DFT results

Calculations on NiSr$_{4}$Zn$_{3}$ (space group #25) with r2SCAN meta-GGA yield an unscreened intraband plasma energy of 3.53 eV, a minimum unscreened plasma energy over polarizations of 2.30 eV, a lowest-energy plasmon of 9.69 eV, a −ε′/ε″ (633 nm) of 0.86, a solar absorptance α$_{s}$ (opaque) of 34 % and a visible light transmission (VLT) through a 10 nm film of 43 %.
Calculations on La2Pt2Al (space group C2/c) with r2SCAN meta-GGA yield an unscreened intraband plasma energy of 2.62 eV, a minimum unscreened plasma energy over polarizations of 2.39 eV, a lowest-energy plasmon of 12.35 eV, a −ε′/ε″ (633 nm) of 0.40, a solar absorptance α$_{s}$ (opaque) of 41 % and a visible light transmission (VLT) through a 10 nm film of 30 %.
Calculations on Nb$_{4}$RuTa$_{4}$ (space group #139) with r2SCAN meta-GGA yield an unscreened intraband plasma energy of 5.70 eV, a minimum unscreened plasma energy over polarizations of 4.85 eV, a lowest-energy plasmon of 14.30 eV, a solar absorptance α$_{s}$ (opaque) of 34 %, a visible light transmission (VLT) through a 10 nm film of 16 % and a hyperbolic window width of 0.00 eV.
With r2SCAN meta-GGA, we obtain for Al$_{2}$Mg (space group #141) an unscreened intraband plasma energy of 8.90 eV, a minimum unscreened plasma energy over polarizations of 8.49 eV, a lowest-energy plasmon of 14.41 eV, a −ε′/ε″ (633 nm) of 1.4, a solar absorptance α$_{s}$ (opaque) of 13 % and a visible light transmission (VLT) through a 10 nm film of 10 %.
Calculations on AlB$_{2}$Ni$_{8}$ (space group #12) with r2SCAN meta-GGA yield an unscreened intraband plasma energy of 3.43 eV, a minimum unscreened plasma energy over polarizations of 3.17 eV, a lowest-energy plasmon of 15.62 eV, a −ε′/ε″ (633 nm) of 0.44, a solar absorptance α$_{s}$ (opaque) of 36 % and a visible light transmission (VLT) through a 10 nm film of 27 %.
With r2SCAN meta-GGA, we obtain for Nb2IrAu (space group P4/mmm) an unscreened intraband plasma energy of 6.08 eV, a minimum unscreened plasma energy over polarizations of 4.24 eV, a lowest-energy plasmon of 12.86 eV, a −ε′/ε″ (633 nm) of 0.11, a solar absorptance α$_{s}$ (opaque) of 36 % and a visible light transmission (VLT) through a 10 nm film of 18 %.
With r2SCAN meta-GGA, we obtain for SrNiSi2 (space group R-3m) an unscreened intraband plasma energy of 4.49 eV, a minimum unscreened plasma energy over polarizations of 3.30 eV, a lowest-energy plasmon of 14.72 eV, a solar absorptance α$_{s}$ (opaque) of 54 %, a visible light transmission (VLT) through a 10 nm film of 44 % and a hyperbolic window width of 0.00 eV.
Calculations on Ca$_{3}$Ni$_{6}$Zn$_{2}$ (space group #229) with r2SCAN meta-GGA yield an unscreened intraband plasma energy of 2.16 eV, a lowest-energy plasmon of 12.45 eV, a −ε′/ε″ (633 nm) of 0.10, a solar absorptance α$_{s}$ (opaque) of 41 %, a visible light transmission (VLT) through a 10 nm film of 22 % and an average interband contribution to Im(ε) in the 800–2500 nm range of 40.
Calculations on La$_{3}$Pt$_{8}$Rh (space group #166) with r2SCAN meta-GGA yield an unscreened intraband plasma energy of 3.02 eV, a minimum unscreened plasma energy over polarizations of 2.36 eV, a −ε′/ε″ (633 nm) of 0.13, a solar absorptance α$_{s}$ (opaque) of 39 %, a visible light transmission (VLT) through a 10 nm film of 20 % and a hyperbolic window width of 0.00 eV.
With r2SCAN meta-GGA, we obtain for Nb6Mo5Ir (space group Immm) an unscreened intraband plasma energy of 5.68 eV, a minimum unscreened plasma energy over polarizations of 5.52 eV, a lowest-energy plasmon of 11.63 eV, a −ε′/ε″ (633 nm) of 0.22, a solar absorptance α$_{s}$ (opaque) of 34 % and a visible light transmission (VLT) through a 10 nm film of 16 %.
With r2SCAN meta-GGA, we obtain for ZrTi3Fe4 (space group P4/mmm) an unscreened intraband plasma energy of 5.46 eV, a minimum unscreened plasma energy over polarizations of 5.40 eV, a lowest-energy plasmon of 9.80 eV, a solar absorptance α$_{s}$ (opaque) of 43 %, a visible light transmission (VLT) through a 10 nm film of 25 % and a hyperbolic window width of 0.00 eV.
With r2SCAN meta-GGA, we obtain for Au$_{2}$BiTb$_{5}$ (space group #140) an unscreened intraband plasma energy of 2.29 eV, a minimum unscreened plasma energy over polarizations of 2.15 eV, a lowest-energy plasmon of 13.20 eV, a −ε′/ε″ (633 nm) of 0.16, a solar absorptance α$_{s}$ (opaque) of 47 % and a visible light transmission (VLT) through a 10 nm film of 39 %.
Calculations on Sr2AlIrO6 (space group Fm-3m) with r2SCAN meta-GGA yield an unscreened intraband plasma energy of 2.14 eV, a lowest-energy plasmon of 1.49 eV, a width of the transparent window on the high-energy side of the plasmon of 0.75 eV, a solar absorptance α$_{s}$ (opaque) of 66 %, a visible light transmission (VLT) through a 10 nm film of 86 % and an average interband contribution to Im(ε) in the 800–2500 nm range of 7.0.
With r2SCAN meta-GGA, we obtain for Co$_{2}$Ti$_{3}$Zr$_{4}$ (space group #12) an unscreened intraband plasma energy of 2.58 eV, a minimum unscreened plasma energy over polarizations of 1.98 eV, a lowest-energy plasmon of 16.35 eV, a −ε′/ε″ (633 nm) of 0.02, a solar absorptance α$_{s}$ (opaque) of 39 % and a visible light transmission (VLT) through a 10 nm film of 19 %.
Calculations on Zr4FePt (space group I422) with r2SCAN meta-GGA yield an unscreened intraband plasma energy of 2.45 eV, a minimum unscreened plasma energy over polarizations of 2.25 eV, a lowest-energy plasmon of 15.61 eV, a −ε′/ε″ (633 nm) of 0.29, a solar absorptance α$_{s}$ (opaque) of 36 % and a visible light transmission (VLT) through a 10 nm film of 23 %.
With r2SCAN meta-GGA, we obtain for Rh$_{6}$ScZr (space group #194) an unscreened intraband plasma energy of 4.50 eV, a minimum unscreened plasma energy over polarizations of 4.42 eV, a lowest-energy plasmon of 10.12 eV, a −ε′/ε″ (633 nm) of 0.42, a solar absorptance α$_{s}$ (opaque) of 33 % and a visible light transmission (VLT) through a 10 nm film of 22 %.
Calculations on NSc$_{2}$SnZr (space group #123) with r2SCAN meta-GGA yield an unscreened intraband plasma energy of 3.84 eV, a minimum unscreened plasma energy over polarizations of 3.59 eV, a lowest-energy plasmon of 16.18 eV, a −ε′/ε″ (633 nm) of 0.24, a solar absorptance α$_{s}$ (opaque) of 49 % and a visible light transmission (VLT) through a 10 nm film of 43 %.
With r2SCAN meta-GGA, we obtain for MnYGe3 (space group P63/mmc) an unscreened intraband plasma energy of 3.64 eV, a minimum unscreened plasma energy over polarizations of 3.28 eV, a lowest-energy plasmon of 16.70 eV, a solar absorptance α$_{s}$ (opaque) of 42 %, a visible light transmission (VLT) through a 10 nm film of 20 % and a hyperbolic window width of 0.00 eV.
With r2SCAN meta-GGA, we obtain for MoPt2GeSi2 (space group Pmc21) an unscreened intraband plasma energy of 3.51 eV, a minimum unscreened plasma energy over polarizations of 2.38 eV, a lowest-energy plasmon of 20.64 eV, a solar absorptance α$_{s}$ (opaque) of 53 %, a visible light transmission (VLT) through a 10 nm film of 26 % and a hyperbolic window width of 0.08 eV.
With r2SCAN meta-GGA, we obtain for W4Ir5Ga (space group P4/mmm) an unscreened intraband plasma energy of 6.33 eV, a minimum unscreened plasma energy over polarizations of 5.24 eV, a solar absorptance α$_{s}$ (opaque) of 39 %, a visible light transmission (VLT) through a 10 nm film of 15 %, a hyperbolic window width of 0.00 eV and an average interband contribution to Im(ε) in the 800–2500 nm range of 28.
With r2SCAN meta-GGA, we obtain for V2WRh9 (space group R-3m) an unscreened intraband plasma energy of 4.46 eV, a minimum unscreened plasma energy over polarizations of 4.10 eV, a lowest-energy plasmon of 9.98 eV, a solar absorptance α$_{s}$ (opaque) of 31 %, a visible light transmission (VLT) through a 10 nm film of 5 % and a hyperbolic window width of 0.00 eV.
Calculations on AuGe$_{2}$PdSr (space group #119) with r2SCAN meta-GGA yield an unscreened intraband plasma energy of 5.38 eV, a minimum unscreened plasma energy over polarizations of 5.01 eV, a lowest-energy plasmon of 13.69 eV, a −ε′/ε″ (633 nm) of 0.09, a solar absorptance α$_{s}$ (opaque) of 43 % and a visible light transmission (VLT) through a 10 nm film of 42 %.
With r2SCAN meta-GGA, we obtain for europium dicarbide (space group #139) an unscreened intraband plasma energy of 1.36 eV, a minimum unscreened plasma energy over polarizations of 1.09 eV, a lowest-energy plasmon of 12.05 eV, a solar absorptance α$_{s}$ (opaque) of 67 %, a visible light transmission (VLT) through a 10 nm film of 81 % and a hyperbolic window width of 0.00 eV.
With r2SCAN meta-GGA, we obtain for Ca$_{2}$Ge$_{2}$NiRh (space group #115) an unscreened intraband plasma energy of 3.76 eV, a minimum unscreened plasma energy over polarizations of 2.98 eV, a lowest-energy plasmon of 14.37 eV, a solar absorptance α$_{s}$ (opaque) of 49 %, a visible light transmission (VLT) through a 10 nm film of 33 % and a hyperbolic window width of 0.00 eV.
Calculations on NiZn2Al (space group Pmmn) with r2SCAN meta-GGA yield an unscreened intraband plasma energy of 6.37 eV, a minimum unscreened plasma energy over polarizations of 5.26 eV, a lowest-energy plasmon of 15.34 eV, a solar absorptance α$_{s}$ (opaque) of 38 %, a visible light transmission (VLT) through a 10 nm film of 16 % and a hyperbolic window width of 0.00 eV.
With r2SCAN meta-GGA, we obtain for Pd$_{4}$Pt$_{5}$Sc$_{4}$ (space group #87) an unscreened intraband plasma energy of 3.35 eV, a minimum unscreened plasma energy over polarizations of 3.29 eV, a lowest-energy plasmon of 10.98 eV, a solar absorptance α$_{s}$ (opaque) of 44 %, a visible light transmission (VLT) through a 10 nm film of 23 % and a hyperbolic window width of 0.00 eV.
Calculations on PtSn$_{2}$Sr (space group #71) with r2SCAN meta-GGA yield an unscreened intraband plasma energy of 3.28 eV, a minimum unscreened plasma energy over polarizations of 2.09 eV, a lowest-energy plasmon of 12.44 eV, a −ε′/ε″ (633 nm) of 0.02, a solar absorptance α$_{s}$ (opaque) of 47 % and a visible light transmission (VLT) through a 10 nm film of 33 %.
With r2SCAN meta-GGA, we obtain for Hf$_{3}$MgN$_{6}$Sc$_{2}$ (space group #12) an unscreened intraband plasma energy of 5.36 eV, a minimum unscreened plasma energy over polarizations of 5.12 eV, a lowest-energy plasmon of 2.13 eV, a width of the transparent window on the high-energy side of the plasmon of 0.94 eV, a −ε′/ε″ (633 nm) of 1.7 and a solar absorptance α$_{s}$ (opaque) of 41 %.
Calculations on Y2FeAgC (space group P4/mmm) with r2SCAN meta-GGA yield an unscreened intraband plasma energy of 2.85 eV, a lowest-energy plasmon of 13.63 eV, a solar absorptance α$_{s}$ (opaque) of 50 %, a visible light transmission (VLT) through a 10 nm film of 30 %, a hyperbolic window width of 0.00 eV and an average interband contribution to Im(ε) in the 800–2500 nm range of 22.
Calculations on Ga$_{3}$Pt$_{2}$Rh$_{3}$ (space group #71) with r2SCAN meta-GGA yield an unscreened intraband plasma energy of 4.18 eV, a minimum unscreened plasma energy over polarizations of 3.80 eV, a lowest-energy plasmon of 20.08 eV, a −ε′/ε″ (633 nm) of 0.24, a solar absorptance α$_{s}$ (opaque) of 40 % and a visible light transmission (VLT) through a 10 nm film of 25 %.
With r²SCAN+rVV10, we obtain for As$_{2}$BiCa$_{4}$ (space group #122) an unscreened intraband plasma energy of 1.90 eV, a lowest-energy plasmon of 13.54 eV, a solar absorptance α$_{s}$ (opaque) of 68 %, a visible light transmission (VLT) through a 10 nm film of 69 %, a hyperbolic window width of 0.00 eV and an average interband contribution to Im(ε) in the 800–2500 nm range of 11.
Calculations on Al$_{3}$CuPd$_{2}$ (space group #123) with r2SCAN meta-GGA yield an unscreened intraband plasma energy of 7.01 eV, a minimum unscreened plasma energy over polarizations of 6.09 eV, a lowest-energy plasmon of 17.80 eV, a −ε′/ε″ (633 nm) of 0.35, a solar absorptance α$_{s}$ (opaque) of 32 % and a visible light transmission (VLT) through a 10 nm film of 32 %.